DFT results

Formula; System; Functional; Remark; Reaction energy (each species adsorbed separately) [eV]
bond-breaking step CH3CH2I* → CH2CH2I* + hydrogen adatom on iridium (111) with a preadsorbed PF3 density of 2.9 nm⁻²; supercell area of 1.03 nm²; RPBE//rev-vdW-DF2; not checked against measurements; 0.73